DFT results

r2SCAN gives Cu2MoO5 in C2/m a mass density of 4.72 g cm⁻³, an E_hull (compound itself excluded from the hull) of 31 meV per atom and an energy of cohesion of 4.85 eV per atom.